DFT results

formula	space group	case	functional	result
Fe5CoPd4	Cmmm	-	SevenNet-l3i5 (machine-learned potential)	min. optical phonon freq. at Γ (imag. as negative) 37.80 cm^-1
gamma-ZrH	P4₂/mmc	+1.6% biaxial strain in the (001) plane, other dimensions held	DFT-r2SCAN	min. optical phonon freq. at Γ (imag. as negative) 145.8 cm^-1
Zn₃BeS₃Se	Cm	-	DFT-PBEsol	min. optical phonon freq. at Γ (imag. as negative) 64.59 cm^-1; mean electronic dielectric constant ε∞ 6.105; orientationally averaged refractive index in the long-wavelength limit 2.471
Sn₂CaBa₃O₈	P3̄m1	-	DFT-PBEsol	min. optical phonon freq. at Γ (imag. as negative) -104.1 cm^-1